* Rb2Cd2SSe2 [C2/m, No. 12]: PBEsol VRH shear modulus G 9.76 GPa, Young's modulus (Voigt–Reuss–Hill average) 25.60 GPa, Voigt-Reuss-Hill Poisson ratio ν_VRH 0.311, longitudinal sound speed in the polycrystalline material 2.800 km s⁻¹, transverse acoustic velocity vT in polycrystalline form 1.466 km s⁻¹
* Zr3Ti3Si2P [P-62m, No. 189]: PET-OMat-S (machine-learned potential) VRH shear modulus G 82.77 GPa, Young's modulus (Voigt–Reuss–Hill average) 207.0 GPa, elastic modulus C11 243.0 GPa, elastic modulus C12 78.06 GPa, elastic modulus C13 99.56 GPa, elastic modulus C33 203.6 GPa
* Hf4InGeN2 [P-6m2, No. 187]: PET-OMat-S (machine-learned potential) VRH shear modulus G 80.17 GPa, Young's modulus (Voigt–Reuss–Hill average) 204.5 GPa, elastic modulus C11 245.7 GPa, elastic modulus C12 99.15 GPa, elastic modulus C13 109.0 GPa, elastic modulus C33 237.8 GPa
* Ca4Pd4ZnAg [C2/m, No. 12]: PET-OMAD-S (machine-learned potential) VRH shear modulus G 27.92 GPa, Young's modulus (Voigt–Reuss–Hill average) 73.80 GPa, max. Γ phonon freq. (computed cell) 224.6 1/cm, mixing enthalpy with respect to Immm Ca2Pd2Zn and Immm Ca2Pd2Ag -5.520 meV atom⁻¹, Voigt-Reuss-Hill Poisson ratio ν_VRH 0.322, longitudinal sound speed in the polycrystalline material 4.196 km s⁻¹